First-principles data

With MACE-MPA-0 (machine-learned potential), we obtain for Pt4Cu5 (I4/mmm, #139) an energy of formation of -0.10 eV/atom.
Calculations on Hf2CSb (P63/mmc, #194) with PET-OMat-S (machine-learned potential) yield an energy of formation of -0.78 eV/atom.
Calculations on LiVF4 (Cmmm, #65) with DFT-PBEsol yield an energy of formation of -2.89 eV/atom.
With PET-OMat-S (machine-learned potential), we obtain for TaNb6Co6 (R-3m, #166) an energy of formation of -0.19 eV/atom.
With hybrid DFT (HSE06), we obtain for copper(III) oxide (Fdd2, #43) an energy of formation of -0.26 eV/atom.
Calculations on Ti3Ta2C4 (C2/m) with DFT (r2SCAN) yield an energy of formation of -0.94 eV/atom.
Calculations on HgIn2PbCl4 (C2/m, #12) with DFT (r2SCAN) yield an energy of formation of -0.98 eV/atom.
Calculations on Cu2Mo2O7 (P-1) with DFT-PBEsol yield an energy of formation of -1.53 eV/atom.
With PBEsol+D3(BJ), we obtain for LaCuS2 (P3m1, #156) (remark: doubtful: it includes the strain energy of another functional's geometry) an energy of formation of -1.43 eV/atom.
With MACE-MPA-0 (machine-learned potential), we obtain for Hf2SnSe5Te (Cm, #8) (remark: doubtful: it includes the strain energy of another functional's geometry) an energy of formation of -0.94 eV/atom.
Calculations on Cs2NaTiBr6 (Fm-3m, #225) with DFT (r2SCAN) yield an energy of formation of -1.90 eV/atom.
Calculations on Hf2Nb2Se3STe4 (P1, #1) with rVV10 yield an energy of formation of -0.80 eV/atom.
With hybrid DFT (HSE06), we obtain for RbVN2 (Fd-3m) an energy of formation of -0.80 eV/atom.
Calculations on Ba3Zn11 (Immm, #71) with DFT-PBEsol yield an energy of formation of -0.13 eV/atom.
With DFT-PBEsol, we obtain for Na2YScSe4 (P2/m) an energy of formation of -1.65 eV/atom.
Calculations on a sheet of Zr2SSeTe2 (Pm) (1 layer) with HSE06+D3(BJ) (remark: doubtful: it includes the strain energy of another functional's geometry) yield an energy of formation of -1.19 eV/atom.
Calculations on K2Ni3Se4 (Fddd, #70) with hybrid DFT (HSE06) (remark: doubtful: it includes the strain energy of another functional's geometry) yield an energy of formation of -0.86 eV/atom.
With r2SCAN+SOC, we obtain for In7P6As (Cm, #8) (remark: doubtful: it includes the strain energy of another functional's geometry) an energy of formation of -0.38 eV/atom.
With DFT (LDA), we obtain for AlGaTe5 (I-4, #82) an energy of formation of -0.26 eV/atom.
Calculations on Y6Rh5Ga (Immm) with MACE-MPA-0 (machine-learned potential) yield an energy of formation of -0.80 eV/atom.
With PET-OMat-S (machine-learned potential), we obtain for YbRu2Si2 (I4/mmm, #139) an energy of formation of -0.87 eV/atom.
With WC, we obtain for La2Nb2O5S2 (I4/mmm, #139) (remark: doubtful: it includes the strain energy of another functional's geometry) an energy of formation of -2.77 eV/atom.
Calculations on Ce2GdMn6Si6 (Fmmm, #69) with DFT-PBEsol yield an energy of formation of -0.62 eV/atom.
Calculations on AgIn4 (I4/m, #87) with DFT (r2SCAN) (remark: doubtful: it includes the strain energy of another functional's geometry) yield an energy of formation of 0.04 eV/atom.